{"compound": "α-quartz silicon dioxide", "system": "C replacing O complexed with Mg replacing Si, in its lowest form at each charge", "method": "DD-r2SCAN", "remark": "depends on the cell's size; the supercell may bias an open shell's anisotropy; not checked against measurements", "linear strain dependence of the formation energy under in-plane biaxial tension on (001), defect charge +1, Fermi level pinned at the valence band edge [meV/%]": 107, "minimum ∂E_form/∂ε over orientations, uniaxial tension along [100] with lateral relaxation, charge state +1, Fermi level at Ev [meV/%]": -14, "max. dE_f/dε over orientations (uniaxial stress ∥ [100], tensile ε > 0, q = +1, EF = E_VBM) [meV/%]": 147}
{"compound": "calcium fluoride", "space_group": "Fm-3m", "system": "Na replacing Ca complexed with the F self-interstitial, in its lowest form at each charge", "method": "r2SCAN", "remark": "the supercell may bias an open shell's anisotropy; not checked against measurements", "lower bound over defect orientations of the formation energy change per unit tensile biaxial strain in the (001) plane, charge +1, Fermi level at VBM [meV/%]": -162, "largest (most positive) strain derivative of the formation energy among defect orientations, (001) biaxial tension, charge state +1, Fermi level at the valence band maximum [meV/%]": -86, "minimum ∂E_form/∂ε over orientations, uniaxial tension along [110] with lateral relaxation, charge state +1, Fermi level at Ev [meV/%]": -43, "max. dE_f/dε over orientations (uniaxial stress ∥ [110], tensile ε > 0, q = +1, EF = E_VBM) [meV/%]": -23}
{"compound": "cubic yttria", "system": "Ca replacing Y complexed with Hf replacing Y, in its lowest form at each charge", "method": "HSE06", "remark": "the supercell may bias an open shell's anisotropy; unreliable, as a carrier is only weakly bound; not checked against measurements", "lower bound over defect orientations of the formation energy change per unit tensile biaxial strain in the (001) plane, charge -1, Fermi level at VBM [meV/%]": 19, "largest (most positive) strain derivative of the formation energy among defect orientations, (001) biaxial tension, charge state -1, Fermi level at the valence band maximum [meV/%]": 28, "minimum ∂E_form/∂ε over orientations, uniaxial tension along [110] with lateral relaxation, charge state -1, Fermi level at Ev [meV/%]": -5, "max. dE_f/dε over orientations (uniaxial stress ∥ [110], tensile ε > 0, q = -1, EF = E_VBM) [meV/%]": 24}
{"compound": "rhombohedral LAO", "system": "Ni replacing Al, in its lowest form at each charge", "method": "r2SCAN", "remark": "rough, as the host's stress is far from linear; the supercell may bias an open shell's anisotropy; not checked against measurements", "linear strain dependence of the formation energy under in-plane biaxial tension on (001), defect charge -1, Fermi level pinned at the valence band edge [meV/%]": -150, "strain derivative of the defect formation energy under uniaxial tension along [100], charge state -1, Fermi level at the VBM [meV/%]": -34}